First-principles data

At the optB88-vdW level, neutral S on the Ta site (STa) in a sheet of TaS2 (36-atom supercell, S-rich conditions) (remark: doubtful: it includes the strain energy of another functional's geometry) shows a ΔEf of 0.6 eV. At the DFT (PBEsol) level, substitutional Li on the Cu site (LiCu) (5-fold site) in orthorhombic Cu3SmBa2O7 [Pmmm] (Li doping level: 16.7%) shows an a-axis lattice constant of 3.787 Å, a b-axis lattice constant of 3.866 Å, a lattice parameter c of 11.58 Å, an avg. dopant–NN distance (5 neighbors) of 2.038 Å and a relative change in volume per atom of -0.206 %.